DFT results

triclinic Bi4Sb2STe8 (P-1, No. 2), Mg on the Bi site (next to 2 S and 4 Te), 1 out of 8 by r²SCAN+rVV10 -> substitution energy -1.16 eV
ordered Hf0.5Zr0.5O2, freestanding sheet by HSE06 -> CBM depth below vacuum 2.74 eV